Computed values

monoclinic CuAgN2C2O2 [C2/m]
functional: rVV10
directional harmonic mean hole mass ⟨1/mh*⟩⁻¹: 0.997 mₑ
VRH shear modulus G: 8.25 GPa
Hill-averaged Young's modulus: 22.23 GPa
highest Γ-point phonon frequency of the simulation cell: 2101 1/cm
Poisson's ratio νH in the Hill approximation: 0.347